Calculated properties

| compound | symmetry | system | functional | remark | result |
|---|---|---|---|---|---|
| PtAl | P2₁3, cubic | freestanding 0.61-nm-diameter nanowire oriented along the [110] direction, 14-atom Al₇Pt₇ repeat unit | PBEsol on rescaled r²SCAN geometries | this method missed its lab check on elements' work functions; partly reconstructed from the ideal cut | WF 4.63 eV |
| gallium nitride | F4̄3m, cubic | H interstitial at the (111) ISF, defect charge of +1 | HSE06 on r²SCAN geometries | not checked against measurements | minimum segregation energy over sites in the planar fault, for the side of the polar fault on which the defect has the lower energy, negative if bound to the fault 0.003 eV; dopant segregation energy at the most favorable site near the fault, taken from the side of the polar fault with the lower dopant energy, negative values meaning segregation is favored -0.081 eV |